Simulation summary

initially bare Cu(111), then modified (added S: 13.7 per nm²), recoil ejection of S from the surface, kick along the outward normal to the S atom, which has 4 S-Cu bonds to the surface and is outermost, 0.66 nm² cell at 0 K, one trajectory after a recoil of 7.492 eV by r2SCAN molecular dynamics => kinetic energy of the S along the normal (at 8.14 fs) 6.59 eV, kinetic energy of the S along the normal (at 17.31 fs) 4.58 eV, kinetic energy of the S along the normal (at 26.71 fs) 2.81 eV, kinetic energy of the S along the normal (at 42.14 fs) 1.39 eV, kinetic energy of the S along the normal (at 63.4 fs) 0.74 eV, kinetic energy of the S along the normal (at 88.88 fs) 0.42 eV